DFT results

formula	space group	case	method	remark	surface energy [J/m²]	experiment
GaAl₂C	P6₃/mmc, #194	(101̄0) face, d_slab = 7.9 Å	HSE06	doubtful: it includes the strain energy of another functional's geometry	1.48	-
bcc chromium	-	(311) face, d_slab = 11.5 Å	HSE06	doubtful: it includes the strain energy of another functional's geometry	4.07	Cr (bcc, Im-3m): mean surface energy 2.2 J/m²
TiMoTaC₃	C2/m, #12	(010) face, d_slab = 4.6 Å	MS-PBEl	doubtful: it includes the strain energy of another functional's geometry	3.34	-
GdFe₂B₂	I4/mmm, #139	(101) face, d_slab = 10.0 Å	SevenNet-0 (machine-learned potential)	-	1.89	-
Li₂Ba₂ZrS₅	C2/m, #12	(010) face, d_slab = 6.0 Å	r2SCAN	-	0.79	-
CdZn₂SSe₂	I4̄m2, #119	(100) face, d_slab = 6.0 Å	r2SCAN+D4	-	0.55	-
TiCoNiZn	F4̄3m, #216	(110) face, d_slab = 8.1 Å	HISS	doubtful: it includes the strain energy of another functional's geometry	2.12	-
Mo₂VO₆	P4₂/mnm, #136	(001) face, d_slab = 8.3 Å	PBEsol	-	1.46	-
In₂Al₃N₅	C2, #5	(100) face, d_slab = 3.6 Å	N12	doubtful: it includes the strain energy of another functional's geometry	1.98	-
LaCN₂F	Cmcm, #63	(100) face, d_slab = 7.7 Å	optPBE-vdW	doubtful: it includes the strain energy of another functional's geometry	0.78	-
manganese aluminum (MnAl)	I4₁/amd, #141	(101) face, d_slab = 9.9 Å	PET-OMat-S (machine-learned potential)	-	2.09	-
BaSrIn	F4̄3m, #216	(110) face, d_slab = 14.4 Å	HSE03	doubtful: it includes the strain energy of another functional's geometry	0.41	-
Co₄PdNi	P3m1, #156	(112̄0) face, d_slab = 7.6 Å	HSE06	doubtful: it includes the strain energy of another functional's geometry	1.59	-
RbMgSb	P4/nmm, #129	(100) face, d_slab = 17.0 Å	r2SCAN+D3(BJ)	doubtful: it includes the strain energy of another functional's geometry	0.54	-
Ga₅N₂P₂Sb	R3m, #160	(112̄0) face, d_slab = 7.3 Å	r2SCAN	-	0.27	-
MoCuAl₄	P4/mmm, #123	(101) face, d_slab = 6.7 Å	PET-OMAD-S (machine-learned potential)	doubtful: the cells may differ in a second way, such as a distortion that only some of them made, so their differences needn't come from the stated change	1.01	-
Ti₂Ni	I4/mmm, #139	(110) face, d_slab = 12.6 Å	MACE-MPA-0 (machine-learned potential)	-	1.84	-
Pd₂In₃	P4/mbm, #127	(100) face, d_slab = 10.9 Å	PET-MAD-S 1.6 (machine-learned potential)	-	0.94	-
Sc₇Co₂S₂	Imm2, #44	(010) face, d_slab = 20.3 Å	PBEsol	-	1.98	-
Ta₂WMo	P4/mmm, #123	(110) face, d_slab = 6.8 Å	r2SCAN	-	3.05	-
CoPdAs₆	C2/m, #12	(100) face, d_slab = 8.4 Å	SG4	doubtful: it includes the strain energy of another functional's geometry	0.91	-
SrSnS₂F	P4/nmm, #129	(100) face, d_slab = 3.9 Å	HSE06	doubtful: it includes the strain energy of another functional's geometry	0.42	-
Li₂CaI₄	C2/m, #12	(110) face, d_slab = 4.3 Å	PBEsol	-	0.17	-
Ti₂Ge	I4/mcm, #140	(101) face, d_slab = 3.9 Å	MACE-MPA-0 (machine-learned potential)	-	1.65	-
MgZnO₂	Pmma, #51	(100) face, d_slab = 19.1 Å	r2SCAN	-	0.96	-
Ag₂PbBr₄	C2/m, #12	(110) face, d_slab = 12.7 Å	HISS	doubtful: it includes the strain energy of another functional's geometry	0.18	-
Li₂BaCaP₂	P3̄m1, #164	(112̄0) face, d_slab = 8.8 Å	LDA	doubtful: it includes the strain energy of another functional's geometry	0.90	-
AgZn2GaO4	I-42m	(100) surface, 12.0 Å film	HISS	doubtful: it includes the strain energy of another functional's geometry	1.30	-
IrCo₇Ni₂	C2/m, #12	(100) face, d_slab = 12.5 Å	HISS	doubtful: it includes the strain energy of another functional's geometry	2.24	-
Ca₆Sn₂O	Fm3̄m, #225	(111) face, d_slab = 22.5 Å	revTPSS	doubtful: it includes the strain energy of another functional's geometry	0.91	-
ScInZnSe₃	P2₁/m, #11	(010) face, d_slab = 5.8 Å	PBEsol	-	0.53	-
Ir₂In₃	P3̄m1, #164	(0001) face, d_slab = 11.0 Å	PBEsol	-	1.14	-